DFT results

Formula  System  Functional  Remark  Shortest Ru–Al bond [Å]  max. Ru-Al bond distance [Å]  Minimum Ru–Ru bond length [Å]  Largest bonded Ru–Ru distance [Å]  Ru(surface)-F(adsorbate) bond distance [Å]
pristine RuAl (110) facet  surface Ru atom (bonded to 6 Al and 4 Ru, and to F of the adsorbate; 0.1 Å above the adsorbate-free surface's top heavy atom; one of 3 alike) beside reacted WF6 (split into F4W (on Al and Ru) and 2 × F (on Al and Ru)), coverage 1.00 per nm²  r2SCAN+rVV10  other products may be lower  2.51  2.62  2.97  3.02  2.32